Calculated properties

orthorhombic Ti2GeO5 (#29); r²SCAN+U; volume 12.3 Å³ per atom
rhombohedral Zr6Ta2NbC2N7 (#166), (01-12) surface plane; DFT (r2SCAN); γ_surf 2.07 J m-2
monoclinic ScRu3Au (#7); DFT (r2SCAN); ΔHf -0.33 eV atom⁻¹
Ti2AuGa (P4/mmm); DFT (r2SCAN) (remark: the magnetic order is undecided); magnetization M 0.48 μB/atom
monoclinic CaRuO3(O2) (#12); DFT (r2SCAN); theoretical direct gap Eg^dir 0.56 eV
monoclinic Pt3GeSe5 (#8); r²SCAN+rVV10; ΔHf -0.42 eV atom⁻¹
monoclinic LaAgRuO4 (#14); DFT (r2SCAN); largest atomic magnetic moment 1.21 Bohr magnetons; saturation magnetisation μ_0M_s 0.00 T; magnitude of the spin polarisation of the Fermi-level density of states 31 %; lowest energy among non-FM spin configurations, referenced to FM -12 meV per magnetic atom
Ru3O4 (C2221); DFT (r2SCAN); magnetization M 0.00 μB/atom
cubic NiBe (#198), (210) surface plane, non-spin-polarized; DFT (r2SCAN); work function φ 4.89 eV
orthorhombic YAlMoN4 (#63); DFT (r2SCAN); ΔHf -1.07 eV atom⁻¹
hexagonal Mn3AlB (#194); DFT (r2SCAN); largest atomic magnetic moment 2.92 Bohr magnetons; saturation magnetisation μ_0M_s 1.72 T; magnitude of the spin polarisation of the Fermi-level density of states 3 %; lowest energy among non-FM spin configurations, referenced to FM 33 meV per magnetic atom
orthorhombic CuIr2O5 (#65); DFT (r2SCAN); largest atomic magnetic moment 0.44 Bohr magnetons; saturation magnetisation μ_0M_s 0.00 T; magnitude of the spin polarisation of the Fermi-level density of states 0.00 %